Simulation summary

compound; symmetry; case; functional; result
FeMgRb2H6; P-3m1, No. 164; (11-20) slab, 9.0 Å film; HSE12s; ionization potential (IP) 4.58 eV
PdPt4Ti5; P4/mmm, No. 123; (110) slab, 7.9 Å film; EAM (force field); E_surf 1.70 J/m^2
Pt4BaB4; I4/m, No. 87; (001) slab, 3.5 Å film; HSE06 hybrid DFT; mean density of states in a window of roughly ±0.2 eV centred on EF 0.253 states/eV per atom
Pd3MgP; P21/m, No. 11; -; r2SCAN meta-GGA; minimum atomic pair distance r_min 2.255 angstrom